TiRuO4 in P-421m by r²SCAN+U -> modulus of elasticity in shear 106 GPa, Young's modulus (Y) 277 GPa
Mn2NbAl in Fm-3m by r2SCAN -> bulk modulus 103 GPa